Computed values

At the r2SCAN + T-matrix and Boltzmann transport level, an Au_Ga center in monoclinic gallium oxide (oct. Ga site, uncharged, defect conc. 1E20/cm³) (remark: this method missed its lab check) shows a mean phonon-defect scattering rate at 1.5 THz (force-constant perturbation only) of 1.0 ns⁻¹, a mean phonon-defect scattering rate at 2 THz (force-constant perturbation only) of 4.0 ns⁻¹, a mean phonon-defect scattering rate at 3 THz (force-constant perturbation only) of 23 ns⁻¹, a mean phonon-defect scattering rate at 4 THz (force-constant perturbation only) of 55 ns⁻¹ and a mean phonon-defect scattering rate at 6 THz (force-constant perturbation only) of 66 ns⁻¹.
According to HSE06 (partly with r2SCAN force constants) + T-matrix and Boltzmann transport, a P_Zn center in indium gallium zinc oxide (space group R3m, rhombohedral) (ordered model, q = +3, n_def = 1×10²⁰ cm⁻³, without phonon-carrier scattering) (remark: the same calculation in r2SCAN missed its lab check on dopants that give free carriers; the defect's scattering is probably a little low; the real, disordered material conducts heat much less well) has a mean phonon-defect scattering rate at 0.5 THz (force-constant perturbation only) of 0.12 ns⁻¹ and a mean phonon-defect scattering rate at 1 THz (force-constant perturbation only) of 2.4 ns⁻¹.